Compound  Method  Remark  Reaction energy for separately adsorbed reactants and products [eV]
AlCl₂I* → AlCl₂* + I* on the Al-terminated NiAl(100) surface  optB88-vdW//rev-vdW-DF2  this method puts whole depositions too far uphill  -0.10
reaction Hf(HN(CH3)2)Cp(NH)* → HfCp(NH)* + HN(CH3)2* on Hf/N-terminated HfN(100)  RPBE//rev-vdW-DF2  this method puts whole depositions too far uphill  -0.63